{"formula": "the gas-phase dissociative electron attachment e⁻ + GeOI2 → GeI2 + O⁻", "xc": "CCSD(T)//ωB97X-D3(BJ)", "remark": "not checked against measurements", "reaction threshold energy from thermochemistry at 0 K [eV]": 2.28}